Simulation summary

r²SCAN+SOC gives the (010) surface of Hf5C4N (space group Immm) (9.2 Å film) (remark: doubtful: it includes the strain energy of another functional's geometry) a surface energy of 1.85 J/m².

rVV10 gives CaRh2GeP(100) (space group I4mm) (10.1 Å thin film) (remark: doubtful: it includes the strain energy of another functional's geometry) a surface energy of 1.37 J/m².

MS-B86bl predicts that CaAg2GeF8(010) (space group Cmmm) (3.8 Å thin film) (remark: doubtful: it includes the strain energy of another functional's geometry) has a surface energy of 0.01 J/m².

EAM (force field) predicts that the (100) surface of MoCo3Ni4 (space group I4/mmm) (6.9 Å film) has a surface energy of 1.94 J/m².